compound; case; functional; remark; result
a free-standing (11-20) film of 6 cation layers cut from α (corundum, R-3c) Ga2O3; indexed on a 5.0 × 5.0 × 13.4 Å cell, with 4 H2O taken up on each face per 39 Å² cell; r²SCAN+rVV10; "the same calculation in HSE06 missed its lab check; some molecules are loosely bound and turn easily; sensitive to the arrangement of H; the k-mesh can miss a band edge"; "bulk-based ionization potential (IP) of the surface with higher E_vac 7.33 eV; bulk-referenced ionization potential on the side with the lower vacuum level 7.29 eV"
freestanding (010)-oriented monoclinic Hf0.5Zr0.5O2 (P21/c) thin film with a thickness of 6 cation layers; alternating Hf/Zr layers, coverage of 2 NH3 per 27 Å² surface cell on each side; one-shot HSE06 on r²SCAN+rVV10 orbitals and geometries; "this method missed its lab check; sensitive to the arrangement of H; the k-mesh can miss a band edge"; "bulk-based ionization potential (IP) of the surface with higher E_vac 5.53 eV; bulk-referenced ionization potential on the side with the lower vacuum level 5.46 eV"
substrate-free HfO2 film with a thickness of 5 cation layers, cut parallel to the (011) plane of the polar Pca21 crystal; c as the polar axis, unpassivated; one-shot HSE06 on r²SCAN+rVV10 orbitals and geometries; "this method missed its lab check; the k-mesh can miss a band edge"; "ionization energy (IE) from the bulk VBM at the face with positive polarization charge 6.37 eV; E_vac − E_VBM(bulk) at the negative polar surface 7.91 eV"
free-standing (210) slab of antipolar orthorhombic (Pbca) ZrO2 with 8 cation layers; indices in the a, b, c = 10.1, 5.3, 5.1 Å setting, adsorbate-free; r²SCAN+rVV10; "not checked against measurements; the k-mesh can miss a band edge"; "average ionization potential of the two surfaces 5.90 eV; electron affinity referenced to the mean vacuum level of the two surfaces 1.92 eV; theoretical energy band gap (counting any surface states) 3.98 eV"